Computed values

DFT-HSE06 predicts that a cristobalite-type BAsO4(112) slab [I-4] (O termination above 2 O, from the bulk band edges) has an ionisation energy of 11.14 eV.
r2SCAN with HSE06 band edges predicts that the point defect N_{Se} in BiRuSe [P21/c] has a no. of unpaired e⁻ (charge +1) of 0.00, a no. of unpaired e⁻ (charge 0) of 1 and a no. of unpaired e⁻ (charge -1) of 0.00.
DFT-r2SCAN predicts that the Pt_{Si}-Ga_{Si} associate in Si has a binding energy of the complex (Ga_{Si}[-] + Pt_{Si}[2+] ⇌ (Ga_{Si}–Pt_{Si})[+], isolated defects minus complex) of 0.98 eV, a binding energy of the complex (Ga_{Si}[-] + Pt_{Si}[+] ⇌ (Ga_{Si}–Pt_{Si})[0], isolated defects minus complex) of 0.63 eV and a binding energy of the complex (Ga_{Si}[-] + Pt_{Si}[0] ⇌ (Ga_{Si}–Pt_{Si})[-], isolated defects minus complex) of 0.28 eV.
DFT-r2SCAN gives a Ca2MnIr3(0001) slab [R-3m] (Mn termination above Ca) a WF of 3.29 eV.